First-principles data

[LAK on r2SCAN geometries] non-crystalline Ga2O3, O atom (bonded to 3 Ga; 3.48 Å from the defect) at interstitial H (charge -1; as H on metal; nearest metals Ga at 1.5 Å, Ga at 2.9 Å, Ga at 2.9 Å, Ga at 3.0 Å and Ga at 3.3 Å) (remark: such values missed their lab check; a learned potential made the glass; usually not the lowest form at this charge): quadrupole coupling C_Q of ¹⁷O = 4.10 MHz